Computed values

Within PBE, rhombohedral CsGeCl3 (R3m) is found to have a lowest optical phonon frequency at Γ (imaginary shown as negative) of 24.93 cm-1.
YPb2PS6 (Fm-3m) was studied in PET-MAD-S 1.6 (machine-learned potential), where its lowest optical phonon frequency at Γ (imaginary shown as negative) equals -167.2 cm-1.
Within MACE-MPA-0 (machine-learned potential), Ti2PtNiSn2 (R3m) is found to have a lowest optical phonon frequency at Γ (imaginary shown as negative) of 85.60 cm-1.
ε-iron monosilicide (P213) was studied in PBE, where its lowest optical phonon frequency at Γ (imaginary shown as negative) equals 210.0 cm-1.
GaAlNP (R3m) (at 5 GPa) was studied in PET-MAD-S 1.6 (machine-learned potential), where its lowest optical phonon frequency at Γ (imaginary shown as negative) equals 121.2 cm-1.
Within PET-MAD-S 1.6 (machine-learned potential), orthorhombic ruthenium diboride (-1.6% uniaxial strain along [100]) is found to have a lowest optical phonon frequency at Γ (imaginary shown as negative) of 136.6 cm-1.
In experiments on unstrained ZnS (zincblende, F-43m), the electronic permittivity is 5.07. In experiments on unstrained ZnS (β, F-43m), the refractive index is 2.3 (300 K). zinc-blende ZnS (F-43m) (+1.2% biaxial strain in the (001) plane) was studied in PBE, where its lowest optical phonon frequency at Γ (imaginary shown as negative) equals 255.1 cm-1, its ⟨ε_∞⟩ equals 5.937 and its static refractive index n(0) averaged over directions equals 2.437.
YSc2InN4 (I4/mmm) was studied in PET-OMat-S (machine-learned potential), where its lowest optical phonon frequency at Γ (imaginary shown as negative) equals 112.5 cm-1.
Within LDA, ZrSnS4 (P2/m) (+1% uniaxial strain along [001]) is found to have a lowest optical phonon frequency at Γ (imaginary shown as negative) of 42.08 cm-1.
InAlO3 (Cm) was studied in SevenNet-l3i5+D3(BJ) (machine-learned potential), where its lowest optical phonon frequency at Γ (imaginary shown as negative) equals 91.34 cm-1.
ordered Sc0.5In0.5N (R-3m) (+2% biaxial strain in the (0001) plane, other dimensions held) was studied in MACE-MPA-0 (machine-learned potential), where its lowest optical phonon frequency at Γ (imaginary shown as negative) equals 82.53 cm-1.
GaAl2P3 (P3m1) was studied in PBEsol, where its lowest optical phonon frequency at Γ (imaginary shown as negative) equals 79.93 cm-1.
cubic perovskite BaMoO3 (at 5 GPa) was studied in PBE, where its lowest optical phonon frequency at Γ (imaginary shown as negative) equals 140.4 cm-1.
Fe3Cu5 (P4mm) was studied in MACE-MPA-0 (machine-learned potential), where its lowest optical phonon frequency at Γ (imaginary shown as negative) equals 109.3 cm-1.
Within PBE, YSc4N5 (R-3m) is found to have a lowest optical phonon frequency at Γ (imaginary shown as negative) of 110.0 cm-1.
Within PW91, LaPd2As2 (P4/mmm) is found to have a lowest optical phonon frequency at Γ (imaginary shown as negative) of 56.28 cm-1.
ordered Ge0.125Si0.875 (P-43m) (-1.5% biaxial strain in the (001) plane) was studied in LDA, where its lowest optical phonon frequency at Γ (imaginary shown as negative) equals 105.1 cm-1.
Within PET-OMat-S (machine-learned potential), Ge5Si (P3m1) (at 0.5 GPa) is found to have a lowest optical phonon frequency at Γ (imaginary shown as negative) of 54.81 cm-1.
ordered Zr0.25Ti0.75O2 (Cmmm) (+4.5% shear strain between [100] and [010]) was studied in r2SCAN+D3(BJ)-ATM, where its lowest optical phonon frequency at Γ (imaginary shown as negative) equals -97.53 cm-1.
Within PET-OMat-S (machine-learned potential), HgZn7SeTe7 (Pm) is found to have a lowest optical phonon frequency at Γ (imaginary shown as negative) of 18.67 cm-1.
wurtzite AlAs (P63mc) was studied in MACE-MPA-0 (machine-learned potential), where its lowest optical phonon frequency at Γ (imaginary shown as negative) equals 86.01 cm-1.
rock-salt tin antimonide (Fm-3m) (+1% uniaxial strain along [001], other dimensions held) was studied in PBEsol, where its lowest optical phonon frequency at Γ (imaginary shown as negative) equals 68.22 cm-1.
Ti2SiN4 (Cc) was studied in PET-OMat-S (machine-learned potential) (remark: doubtful: it relaxed to a cell whose proportions differ from the given one's by over 8%), where its lowest optical phonon frequency at Γ (imaginary shown as negative) equals 90.94 cm-1.
lanthanum dicarbide (I4/mmm) (on the lattice of YC2) was studied in PBEsol, where its lowest optical phonon frequency at Γ (imaginary shown as negative) equals 372.4 cm-1.